crystal	symmetry	functional	remark	harmonic average of the effective mass of holes over crystal directions [m0]
C₂₄H₁₅F₆O₈NS₈	No. 2	rVV10	doubtful	1.792